Simulation summary

Formula & Space group & System & Theory & Remark & Result \\
\hline
PtTe2 & Pnnm & - & DFT-PBEsol & without LO-TO splitting & top optical phonon 164 cm-1 \\
LiNa$_{2}$S$_{3}$ & Cm & - & DFT (r2SCAN) & - & lowest optical phonon at the zone centre (negative if imaginary) 61.53 cm⁻¹; mean electronic relative permittivity 3.792; long-wavelength refractive index (mean over directions) 1.947 \\
AgCuAl2S4 & I-42m & on the lattice of AgCuAl2Se4 & DFT (r2SCAN) & - & mean distance to the nearest neighbour 2.423 Å; mean distance from the S site to its 4 nearest neighbours 2.471 Å \\
CsNa$_{2}$P & R3m & - & MS-B86bl & - & mean electron mass 0.16 m_e \\
Ti3N4 & Pnma & - & HSE12 & - & theoretical smallest direct gap 1.325 eV \\
O$_{3}$ScV & R3c & - & MACE-MPA-0 (machine-learned potential) & - & bulk modulus 180 GPa \\
Ru3Ga & Fm-3m & - & r2SCAN-L & - & energy of formation 0.1 eV/atom \\
CdO$_{6}$STi & P312 & - & DFT-PBEsol & - & bulk modulus 142 GPa \\
Co3Ag2Cu & C2/m & - & BEEF-vdW & - & volume 14 Å³/atom \\
Pt$_{3}$Se$_{8}$ & R$\bar{3}$ & - & DFT (r2SCAN) & - & density of states within about 0.4 eV of the Fermi level 0.463 states/eV per atom \\
TiV$_{2}$ & I4/mmm & - & DFT-PBEsol & - & lowest optical phonon at the zone centre (negative if imaginary) 187.5 cm⁻¹ \\
PbSSeSn & R3m & -0.8% uniaxial strain along [1-100] & DFT (LDA) & - & volume 25 Å³/atom \\
Al$_{3}$Ni$_{4}$Zn & P4/mmm & - & DFT-PBEsol & - & volume 12 Å³/atom \\
Co$_{2}$VZn & Fm$\bar{3}$m & - & DFT-PBEsol & without LO-TO splitting & top optical phonon 263 cm-1 \\
MgN$_{2}$Ti & R$\bar{3}$m & - & hybrid DFT (HSE06) & - & theoretical band gap 1.3 eV \\
SeV$_{2}$ & P4/nmm & - & vdW-DF3-opt1 & - & volume 16 Å³/atom \\